First-principles data

Crystal & Space group & Case & Theory & Mean NN distance [Å] & Film thickness measured between the outermost atomic centers [Å] & Minimum distance between any two atoms [Å] \\
\hline
(010) orthorhombic Rh₆NiAl₅ surface & Cmmm & 18.8-Å-thick slab & PBEsol & 2.529 & 16.98 & 2.484 \\
(001) orthorhombic Pb₃SeTe₂ surface & Immm & 13.4-Å-thick slab & r2SCAN & 3.023 & 11.68 & 2.897 \\
(110) cubic CuGaGe surface & F-43m & 4.1-Å-thick slab & r2SCAN & 2.466 & 2.073 & 2.451 \\
Ni3S2 & R32 & (0001) surface, 9.3 Å film & r2SCAN & 2.209 & 8.299 & 2.171 \\
(0001) D019 WIr₃ surface & P6₃/mmc & 6.6-Å-thick slab & r2SCAN & 2.649 & 4.314 & 2.647 \\
(10-11) rhombohedral Sn₄SbP₂ surface & R-3m & 10.5-Å-thick slab & PBEsol & 2.716 & 9.474 & 2.571 \\
(110) monoclinic Sr₂AuN surface & P2₁/m & 8.9-Å-thick slab & PBEsol & 2.523 & 8.750 & 2.294 \\
(110) monoclinic CdSnO₂ surface & P2₁/m & 8.3-Å-thick slab & r2SCAN & 2.099 & 7.090 & 2.038 \\
Zn5SSe2Te2 & Cm & (010) surface, 6.1 Å film & HSE06 & 2.413 & 4.700 & 2.279 \\
(110) tetragonal MoCu₄ surface & I4/mmm & 7.2-Å-thick slab & r2SCAN & 2.468 & 5.374 & 2.427 \\
(110) orthorhombic MgVO₃ surface & Cmcm & 9.3-Å-thick slab & HSE06 & 1.772 & 7.972 & 1.631 \\
(100) orthorhombic Ag₂SnS₂Te surface & Cmc2₁ & 6.1-Å-thick slab & HSE06 & 2.460 & 4.188 & 2.383 \\